Calculated properties

At the B3LYP-D4/C-PCM level, the first intermediate in the aqueous cleavage of the Hf-O bond of Hf(OSiH3)2(OH)-OSiH3 (a cluster model of a silicate of Hf) by F⁻ (3 further explicit waters, etchant at 1 mol/L, a path on which the metal first binds the new group; at this point: with the bond whole and a new group other than water on the metal) shows a Hf-O bond distance (bond to the leaving group) of 2.046 Å, an internuclear separation R(Hf–F) of the new bond of 2.036 Å and an angle between the newly bound group and the leaving group at the reaction center of 172 deg.